Computed values

With DFT-PBE, we obtain for AlGaIn₂Sb₄ (R3m) a ΔHf of -0.12 eV atom⁻¹.